Compound, Symmetry, System, Method, Volume [A^3/atom]
Cd3ZnSeTe3, R3m, at 0.5 GPa, PET-OMat-S (machine-learned potential), 33
HgZnS2, P3m1, -, PBE+U, 23